Computed values

Compound, Case, Theory, Remark, "F 1s binding energy (referenced to the Fermi level, calibrated to one measured line) [eV]"
"Ir(111), with a quarter layer of O in fcc hollows (2×2)", "F atom (bonded to N; one of 3 alike) of intact adsorbed NF3, coverage 0.98 per nm²", RPBE ΔSCF on r2SCAN+rVV10 geometries, "its lab check passed, but had no case like this; at best metastable, as a reacted form is lower", 685.77